At the HSE06-D3(BJ)//r2SCAN+rVV10 level, the reaction O-H* + Sb(NMe2)3 → O-Sb(NMe2)2* + HNMe2 (first ligand exchange) on α-phase Al2O3(0001) surface after hydroxylation, with an areal density of bridging OH of 15.3 nm⁻² (1.37 nm² surface cell) (remark: r2SCAN+rVV10 missed its lab check on barriers) shows an Ea from the adsorbed state of 0.74 eV, a transition state energy with respect to the isolated reactants of -0.26 eV and an Ea,rev (from adsorbed products) of 0.44 eV.
According to RPBE//r2SCAN+rVV10, the reaction H* + H* → H2(g) (recombinative desorption) at two top atoms that face each other across a trough (Ge-H and Ge-H) on H/Ge(110) (1.36 nm² surface cell) (remark: r2SCAN+rVV10 missed its lab check on barriers) has an activation energy of 1.50 eV and an Ea,rev (from adsorbed products) of 0.23 eV.
At the rev-vdW-DF2//r2SCAN+rVV10 level, the reaction N2H4(g) → NH2* + NH2* (dissociative adsorption; NH2 goes to the In rest atom and NH2 to the In adatom) at an adatom and the nearest rest atom (bare In and bare In) on clean InN(0001)-2×2 with In adatoms (1.30 nm² cell) (remark: r2SCAN+rVV10 missed its lab check on barriers; a structure isn't fully relaxed) shows an Ea from the adsorbed state of 1.03 eV and a reverse reaction barrier of 2.41 eV.
According to r2SCAN+rVV10, the etch step (*O)SiCl3 + HCl(g) + H2O(g) → *OH + H2O(g) + SiCl4(g) (HCl breaking the last Si-O back bond, with H2O as the proton's relay; once the site has reacted with 1 HCl) on SiO2(0001) (α-quartz, 9.7 geminal SiOH/nm²) (1.44 nm² surface cell) (remark: this method missed its lab check on barriers; a higher saddle may lie on the way; a proton is already shared or passed in the adsorbed state) has an Ea (from the adsorbed state) of 1.40 eV.
According to r2SCAN+rVV10, the reaction O-H* + O-SiH3* → (O)2SiH2* + H2 (later ligand exchange; following O-H* + SiH3(NiPr2) → O-SiH3* + HNiPr2; the grafted Si is bonded to two O of the surface) on hydroxylated monoclinic HfO2(-111) surface bearing 2.3 terminal OH and 2.3 bridging OH per nm² (1.31 nm² supercell) (remark: this method missed its lab check on barriers; a higher saddle may lie on the way; the saddle covers only a later part of the step) has an activation energy of 0.33 eV.
According to r2SCAN+rVV10, the reaction ZnEt2 → ZnEt* + Et* (dissociative adsorption) on bare Al(111) (1.10 nm² cell) (remark: this method missed its lab check on barriers; no saddle was found; the barrier from the intact adsorbed state is unknown) has an activation energy from the start of the reaction path of 0.00 eV.
According to rev-vdW-DF2//r2SCAN+rVV10, the ligand transfer Cl* + Si(CH3)3(NMe2) → NMe2* + SiCl(CH3)3, which hands NMe2 to a top Mg atom (originally bonded to 5 Cl) on MgCl2(10-14) (1.56 nm² cell) (remark: r2SCAN+rVV10 missed its lab check on barriers) has an Ea from the adsorbed state of 2.16 eV, a TS energy relative to separated reactants of 1.23 eV and a reverse activation barrier relative to the adsorbed products of 0.16 eV.
According to r2SCAN on r2SCAN+rVV10 geometries, the reaction Ga-O + NH3 → Ga-NH2 + H-O of one molecule with one Ga-O bond in amorphous-phase Ga2O3 (at one 1.79 Å bond selected for low transition-state and product energies, attacked Ga coordinated by 4 O, leaving O by 2 Ga, Ga–O–Ga angle 103°) (remark: barely checked against measurements; a learned potential made the glass; other bonds change too; probably about 0.2 eV too low, to judge by coupled cluster on molecules; the search is unsure in glasses with a metal; the attacked bond doesn't fully break) has an activation energy Ea from the lowest-energy pre-reaction state at the bond of 0.86 eV.
According to RPBE//r2SCAN+rVV10, the reaction OH* → O* + H* (decomposition of an adsorbed fragment; the group's H moves to a surface Si atom that is two bonds from its site, and its O atom bonds to a surface Ge atom that is bonded to its site) at the two atoms of one dimer (Si-OH and Si-H) on otherwise clean Si0.5Ge0.5(001)-2×1, strained to the lattice of Si (−2.0%) (2.36 nm² cell) (remark: r2SCAN+rVV10 missed its lab check on barriers; one random arrangement of the alloy) has an activation energy of 1.44 eV and a reverse reaction barrier of 1.03 eV.
According to RPBE//r2SCAN+rVV10, the reaction O-H* + O-TiCl3* → (O)2TiCl2* + HCl (later ligand exchange; following O-H* + TiCl4 → O-TiCl3* + HCl; the grafted Ti is bonded to one O and two OH of the surface) on hydroxylated hexagonal La2O3(0001) (10.0 OH nm⁻²) (1.20 nm² surface cell) (remark: r2SCAN+rVV10 missed its lab check on barriers; no saddle was found) has an activation energy of 0.64 eV.
At the RPBE//r2SCAN+rVV10 level, the ligand transfer F* + NbCl5 → Cl* + NbFCl4, which hands Cl to a top Zr atom (originally bonded to 5 F and 3 O) on fluorine-terminated m-ZrO2(-111) with a F surface density of 18.0 nm⁻² (1.33 nm² surface cell) (remark: r2SCAN+rVV10 missed its lab check on barriers; a higher saddle may lie on the way; the starting site has a lower form; the surface is metastable, as it has a lower form) shows an Ea from the adsorbed state of 0.80 eV, a TS energy relative to separated reactants of 1.27 eV and a reverse activation barrier relative to the adsorbed products of 0.04 eV.
According to rev-vdW-DF2//r2SCAN+rVV10, the reaction Cl* + H* → HCl(g) (recombinative desorption) at two bonded surface atoms (Al-Cl and Sb-H) on otherwise clean AlSb(110) (1.61 nm² cell) (remark: r2SCAN+rVV10 missed its lab check on barriers) has an activation energy of 1.34 eV, an Ea,rev (from adsorbed products) of 0.14 eV and an overall energy barrier including desorption (largest rise from any state to a later one) of 1.51 eV.